CdHg4Zn2Te7 (space group Imm2), Se substituting for Te (site 3 of 7), 1 in 14
functional: r²SCAN
substitutional energy: -0.23 eV

NiAs-type TiSe, Na dopant on a Ti site, 1 of 18 replaced
functional: PET-OMat-S (machine-learned potential)
substitutional energy: 0.39 eV

alpha-AgGaO2 (space group R-3m), V substituting for Ag, 1 in 7
functional: HSE
remark: doubtful: it includes the strain energy of another functional's geometry
substitutional energy: -0.92 eV

orthorhombic BaTiO₃ (space group C222₁, No. 20), Br dopant on an O site (site 5 of 5), 1 of 18 replaced
functional: AM05
remark: doubtful: it includes the strain energy of another functional's geometry
substitutional energy: 4.11 eV

monoclinic Ag₇Al₃ (space group Pm, No. 6), Cd dopant on an Ag site (site 3 of 7), 1 of 28 replaced
functional: DFT-LDA
remark: doubtful: it includes the strain energy of another functional's geometry
substitutional energy: -0.05 eV

monoclinic LaAu₂ZnAl₂ (space group C2/m, No. 12), Ni dopant on an Au site, 1 of 8 replaced
functional: r²SCAN
substitutional energy: 0.54 eV

monoclinic Ga₄Al₄N₇P (space group Pm, No. 6), Pb dopant on an Al site (site 1 of 4), 1 of 8 replaced
functional: r²SCAN
substitutional energy: 5.62 eV

monoclinic Mg₃Pb₄S₃Se₄ (space group Cm, No. 8), As dopant on a Se site (site 4 of 4), 1 of 12 replaced
functional: GGA-PBEsol
substitutional energy: 1.75 eV